First-principles data

rev-vdW-DF2 run on Co(CH₂CHCH₂)(CO) adsorbed on CoSi(100) exposing both Co and Si atoms finished: minimum bond length from adsorbed-species cobalt to surface silicon = 2.21 angstrom, shortest bond from adsorbate Co to surface Co = 2.52 angstrom, minimum bond length from adsorbed-species carbon to surface silicon = 1.93 angstrom, minimum bond length from adsorbed-species carbon to surface cobalt = 1.96 angstrom, minimum bond length from adsorbed-species hydrogen to surface cobalt = 1.75 angstrom, maximum Co-C bond length within the adsorbate = 2.11 angstrom